Within PBE, Mg<sub>2</sub>CdZnO<sub>4</sub> [P3m1] (P3m1 order with 30% unlike pairs) is found to have a total energy with respect to the P3m1 configuration with 40% unlike-atom pairs of 0.269 meV/atom.